DFT results

[r²SCAN+rVV10 shifted to the HSE06 gap] Ba₃O₂Br₂ [No. 12]: n (λ = 589 nm, E nearly ⊥ bc) = 1.83, refractive index along the b axis at 589 nm = 1.87, refractive index (589 nm, 9° from c) = 1.87
[r²SCAN+rVV10 shifted to the HSE06 gap] C21H19N3O4 [P1]: refractive index (589 nm, 32° from c) = 1.62, principal refractive index at 589 nm (32° from a) = 1.86, n(589 nm) at 43° from the b axis = 2.03
[r²SCAN shifted to the HSE06 gap] silver(I) carbonate (Ag₂CO₃) [No. 15]: refractive index (589 nm, 14° from c) = 1.88, refractive index along the b axis at 589 nm = 2.03, principal refractive index at 589 nm (17° from a) = 2.06
[r²SCAN shifted to the HSE06 gap] potassium copper oxide K₃Cu₂O₄ [No. 63]: refractive index for 589 nm light polarised parallel to the a-axis = 1.99, refractive index along the b axis at 589 nm = 1.73, refractive index for 589 nm light polarised parallel to the c-axis = 2.49